Simulation summary

| compound | symmetry | case | theory | remark | result |
|---|---|---|---|---|---|
| tetragonal AgLa5Se8 | I-4, no. 82 | electron carriers | r2SCAN with spin–orbit coupling | - | thermopower S with 1e+18 carriers/cm³ at 300 K -463 μV/K; thermopower S with 1e+19 carriers/cm³ at 300 K -269 μV/K; thermopower S with 1e+20 carriers/cm³ at 300 K -105 μV/K; thermopower S with 1e+21 carriers/cm³ at 300 K -47 μV/K |
| orthorhombic WTaTlO6 | Ima2, no. 46 | - | r2SCAN | - | F_vib(50 K) 63 meV/atom; F_vib(100 K) 59 meV/atom; F_vib(200 K) 44 meV/atom; F_vib(298 K) 22 meV/atom; F_vib(600 K) -84 meV/atom; F_vib(1000 K) -278 meV/atom |
| tetragonal Sn3Ge | P-4m2, no. 115 | Ge 3d photoelectron line, reference: germanium, in space group 227 | r2SCAN | - | core-level binding energy referenced to the Fermi level 29.28 eV; BE shift -0.08 eV; initial-state core-level shift 0.14 eV; final-state contribution to the core-level shift -0.22 eV |
| Ca3Co(SeO3)4 | I41/a | - | r2SCAN+U | - | F_vib(50 K) 63 meV/atom; F_vib(100 K) 60 meV/atom; F_vib(200 K) 47 meV/atom; F_vib(298 K) 26 meV/atom; F_vib(600 K) -74 meV/atom; F_vib(1000 K) -263 meV/atom |
| MnTe | F-43m | - | r2SCAN+rVV10 and PBEsol+U | - | maximum squared thickness-shear coupling factor 0.1 %; max. e31,f (clamped film) 0.03 C/m²; highest piezoelectric harvester figure of merit 0.02 GPa |
| monoclinic InZnAgSe3 | Cm, no. 8 | - | r2SCAN+rVV10 and r2SCAN | - | Frohlich constant for electrons 0.229; polaronic binding energy of a conduction electron 6.0 meV; polaron effective mass m*_p (electron) 0.082 mₑ; Fröhlich polaron coupling constant for holes 0.915; E_bind of the hole polaron 24 meV; mean energy of the longitudinal polar phonons 26 meV |
| trigonal Ho2O2S | P-3m1, no. 164 | p-type transport | r2SCAN with spin–orbit coupling | - | thermopower S with 1e+18 carriers/cm³ at 900 K 726 μV/K; thermopower S with 1e+19 carriers/cm³ at 900 K 528 μV/K; thermopower S with 1e+20 carriers/cm³ at 900 K 332 μV/K; thermopower S with 1e+21 carriers/cm³ at 900 K 147 μV/K |
| CdAsP | I212121 | electrons | HSE06 with spin–orbit coupling | - | thermopower S with 1e+18 carriers/cm³ at 900 K -541 μV/K; thermopower S with 1e+19 carriers/cm³ at 900 K -347 μV/K; thermopower S with 1e+20 carriers/cm³ at 900 K -170 μV/K |
| orthorhombic HgAg2SiSe2S2 | Fmm2, no. 42 | p-type transport | r2SCAN with spin–orbit coupling | The undoped crystal's own electrons and holes change the coefficient by 10 μV/K or more up to 10¹⁸ per cm³ at 600 K and up to 10¹⁹ at 900 K, and the second set's often at heavier doping and lower temperature too. Those values, of which some even have their sign reversed, hang on the gap, and on giving electrons and holes the same relaxation time. r2SCAN usually makes a gap too narrow. HSE06 gives these bands a gap of 1.08 eV | thermopower S with 1e+18 carriers/cm³ at 600 K 243 μV/K; thermopower S with 1e+19 carriers/cm³ at 600 K 430 μV/K; thermopower S with 1e+20 carriers/cm³ at 600 K 245 μV/K; thermopower S with 1e+21 carriers/cm³ at 600 K 97 μV/K |
| FeB | Cmcm | at 600 K | r2SCAN | - | phonon frequency below which 50% of the heat is carried 150 cm^-1; phonon frequency below which 90% of the heat is carried 217 cm^-1 |
| rhombohedral ZrY2CaO6 | R3, no. 146 | - | r2SCAN | - | largest longitudinal piezoelectric stress constant 0.64 C/m²; maximum longitudinal piezoelectric coefficient d_33* 3.6 pC/N; maximum shear piezoelectric coefficient d 3.6 pC/N; magnitude of the hydrostatic piezoelectric coefficient d_h 3.6 pC/N; max. longitudinal piezo voltage constant g 26.1 mV m/N; largest squared thickness coupling factor 1.7 % |
| orthorhombic MgSiAsP | I2_12_12_1, no. 24 | electron carriers | HSE06 with spin–orbit coupling | - | thermopower S with 1e+18 carriers/cm³ at 300 K -355 μV/K; thermopower S with 1e+19 carriers/cm³ at 300 K -171 μV/K; thermopower S with 1e+20 carriers/cm³ at 300 K -64 μV/K |
| monoclinic LaPN2 | C2/c, no. 15 | - | r2SCAN | - | Frohlich constant for electrons 1.53; polaronic binding energy of a conduction electron 80 meV; polaron effective mass m*_p (electron) 0.96 mₑ; Fröhlich polaron coupling constant for holes 2.62; E_bind of the hole polaron 137 meV; polaronic hole mass 3.3 mₑ |
| rhombohedral Fe4CoMgO8 | R3m, no. 160 | 300 K | r2SCAN+U | - | cutoff frequency for 50% of the phonon heat transport in 100 nm grains 103 cm^-1; cutoff frequency for 90% of the phonon heat transport in 100 nm grains 251 cm^-1 |
| ZnBe3Se4 | P-43m | holes | HSE06 with spin–orbit coupling | - | thermopower S with 1e+18 carriers/cm³ at 900 K 668 μV/K; thermopower S with 1e+19 carriers/cm³ at 900 K 470 μV/K; thermopower S with 1e+20 carriers/cm³ at 900 K 278 μV/K; thermopower S with 1e+21 carriers/cm³ at 900 K 124 μV/K |
| CoGe2 | Cmce | at 300 K | r2SCAN | metallic, and in good metals electrons carry most of the heat; the lattice part leaves out scattering by electrons, so may be too high | electronic contribution to the thermal conductivity at 300 K (Wiedemann–Franz law) 40 W/(m K); phononic part of the thermal conductivity 6.2 W/(m K); phonon thermal conductivity of the isotopically pure crystal 6.4 W/(m K); κ_lat (grain size 100 nm) 4.4 W/(m K); phonon thermal diffusivity 2.3 mm²/s; isochoric volumetric heat capacity 2.74 MJ/(m³ K); C_v-weighted anharmonic phonon linewidth as % of frequency 1.5 |